Computed values

Compound; Case; Method; Remark; Molecular adsorption energy (negative if bound) [eV]
bare TiSi2(001) in the C54 phase; "HfCl4 adsorbed on a full inhibitor layer of butanal (bound by butanal → C4H7O* + H*; 3.8 per nm²), less one molecule per cell,, 1.57 nm² periodic slab model"; r2SCAN+rVV10; "not checked against measurements; the inhibitors move aside, over an unknown barrier; the slab has a lower form"; -1.68
bare W(110) surface; "tetrakis(dimethylamido)hafnium adsorbed on a full inhibitor layer of 1,2-ethanedithiol (bound by ethanedithiol → C2H4* + 2 S* + H2; 2.0 per nm²), 1.48 nm² periodic slab model"; optB88-vdW//r2SCAN+rVV10; "not checked against measurements; the inhibitors move aside, over an unknown barrier"; -1.11
clean TiN (100) facet; "tricarbonyl(trimethylenemethane)ruthenium adsorbed on a full inhibitor layer of hexanethiol (bound by HexSH → C6H13S* + ½ H2; 5.6 per nm²), less one molecule per cell,, 1.78 nm² periodic slab model"; r2SCAN+rVV10; "not checked against measurements; its electronic state is in doubt"; -0.57
bare Cu(111) surface; "HfCl4 adsorbed on a full inhibitor layer of 1-hexyne (bound by BuCCH → C6H9* + ½ H2; 6.1 per nm²), less one molecule per cell,, 1.48 nm² periodic slab model"; optB88-vdW//r2SCAN+rVV10; "not checked against measurements; the adsorbed precursor has a lower state, perhaps behind a barrier"; -0.68
amorphous Si3N4 with 4.3×10¹⁴ cm⁻² NH2 and 4.3×10¹⁴ cm⁻² NH; ZrCl4 adsorbed, 1.16 nm² periodic slab model; optB88-vdW//r2SCAN+rVV10; "not checked against measurements; one patch of a glass that a learned potential made; the slab has a lower form"; -2.04
bare Ru(0001); "MoO2Cl2 adsorbed on a full inhibitor layer of (dimethylamino)trimethylsilane (bound by SiMe3(NMe2) → SiC5H14N* + ½ H2; 1.9 per nm²), less one molecule per cell,, 1.57 nm² cell"; r2SCAN+rVV10; not checked against measurements; -3.60
amorphous Al2O3 film surface with an areal OH density of 7.2/nm²; (dimethylamino)dimethyl(3,3,3-trifluoropropyl)silane adsorbed, 1.11 nm² periodic slab model; r2SCAN+rVV10; "not checked against measurements; one patch of a glass that a learned potential made; the slab has a lower form"; -1.45
α-cristobalite SiO2(101) with 4.9 OCH3 per nm²; butanethiol adsorbed, 1.63 nm² cell; ωB97M-V//r2SCAN+rVV10; not checked against measurements; -0.55
amorphous TiO2 film surface with an areal OH density of 4.1/nm²; "HfCl4 adsorbed on a full inhibitor layer of acetylacetone (enol) (bound by Hacac + OH* → C5H7O2* + H2O; 2.0 per nm²), 1.46 nm² periodic slab model"; r2SCAN+rVV10; "not checked against measurements; one patch of a glass that a learned potential made"; -1.92
amorphous HfO2 film surface with an areal OH density of 6.7/nm²; "HfI4 adsorbed on a full inhibitor layer of bis(dimethylamino)dimethylsilane (bound by SiMe2(NMe2)2 + H* → SiC4H12N* + C2H7N; 1.7 per nm²), 1.19 nm² periodic slab model"; r2SCAN+rVV10; "not checked against measurements; one patch of a glass that a learned potential made"; -0.61
buckled-dimer p(2×2) phase of the clean (100) face of silicon; BCl3 adsorbed, 1.18 nm² periodic slab model; r2SCAN+rVV10; -; -1.00
model native oxide of Cu: Cu2O(100), bridging OH coverage 5.6 per nm²; "HfCl4 adsorbed on a full inhibitor layer of 3-hexyne (bound by hexyne + H* → C6H11*; 2.8 per nm²), less one molecule per cell,, 1.43 nm² periodic slab model"; HSE06-D3(BJ)//r2SCAN+rVV10; "not checked against measurements; includes a rearrangement of the surface"; -1.20